DFT results

rev-vdW-DF2 gives the band of the antisymmetric Si-O stretch of O bonded to two Si (one mode per cell) at the reacting site after the step O-H* + SiMe2(NMe2)2 → O-SiMe(NMe2)2* + CH4 on Q³ α-cristobalite SiO₂(101) surface (4.9 SiOH nm⁻²) (supercell cross-section 1.6 nm²) (remark: not checked against measurements; the product may have lower forms) an IR intensity per cell with the field normal to the surface of 98 km/mol.